formula & symmetry & case & theory & remark & result \\
\hline
CaSiGe (11$\bar{2}$0) surface & R3m, #160 & 7.8 Å thick layer & DFT-PBEsol & - & specific surface energy 0.99 J/m2 \\
WSSe & P$\bar{3}$m1, #164 & - & PET-OMAD-S+D3(BJ) (machine-learned potential) & - & cell volume per atom 17.7 Å^3/atom \\
Si3H & - & sheet, with F for the outermost H & HSE06@PBE & - & computed energy band gap 1.31 eV \\
cubic mercury telluride (110) surface & F$\bar{4}$3m, #216 & 13.8 Å thick layer & PET-OMat-S (machine-learned potential) & - & specific surface energy 0.10 J/m2 \\
Z-phase NbCrN (100) surface & - & 4.5 Å thick layer & DFT (r2SCAN) & doubtful & computed energy band gap 0.00 eV \\
SnSi$_4$Ge$_5$ & I$\bar{4}$, #82 & Al substitutional on Si, on 1 of 12 sublattice sites & DFT (LDA) & - & computed maximum gap around the Fermi energy 0.389 eV; computed gap between the highest occupied and lowest unoccupied levels 0.000 eV \\
MoCoSi & F-43m & - & DFT-PBEsol & - & net spin moment 0.25 μB/atom \\
Si$_3$Ge$_2$C$_3$ (110) surface & Fmm2, #42 & 7.1 Å thick layer & DFT-PBEsol & - & mean NN distance 1.936 angstrom; slab thickness between the outermost nuclei 7.048 angstrom; minimum atomic pair distance r$_{min}$ 1.807 angstrom \\